r2SCAN gives V2PdPt in P4/mmm (remark: metallic, and in good metals electrons carry most of the heat) a bulk over shear modulus of 1.93, a longitudinal sound speed of 5.21 km/s, a transverse sound speed of 2.88 km/s, a mean sound speed of 3.21 km/s, a Debye temperature of 395 K and a minimum lattice thermal conductivity of 1.0 W/(m K).